1. Au3Ag3Ga in No. 176: GGA-PBEsol lattice parameter a 7.561 angstrom, lattice constant c 4.706 angstrom, ρ_calc 14.03 g/cm3, ⟨d_NN⟩ 2.796 angstrom, smallest interatomic separation 2.785 angstrom
2. PtV2Te6, Sb substituting for Te (next to 1 Pt and 2 V) in a sheet, 1 in 18: HSE06 hybrid DFT work function 5.22 eV
3. Pt4Ni4Ge5Si3 in No. 8, neutral vacant Ge site (VGe) (site 3 of 4), 32-atom cell, from the pure elements: GGA-PBEsol formation energy E_f 1.35 eV
4. Sc5PBi2As2 in No. 44: GGA-PBEsol electronic density of states near the Fermi level (within about 0.4 eV) 0.220 states/eV per atom, energy of mixing ΔE_mix (reference states: Sc5PBi4 and Sc5PAs4, both in space group Immm) 49.72 meV per atom
5. Ta6Mo5Co(001) surface in No. 71, 20.2 Å film: r2SCAN+rVV10 work function 4.83 eV
6. GeSc2Te4 in I-4m2, (100) surface, 5.8 Å film: r2SCAN meta-GGA surface energy per unit area 0.20 J/m^2
7. BaAuSn in No. 194, substitutional Pb impurity at the Sn site (PbSn), 1 in 8: r2SCAN meta-GGA electronic density of states near the Fermi level (within about 0.4 eV) 0.789 states/eV per atom
8. MgPt3O8 in No. 166, neutral Cu interstitial (Cu_i), 48-atom cell, from the pure elements: rVV10 formation energy E_f -1.47 eV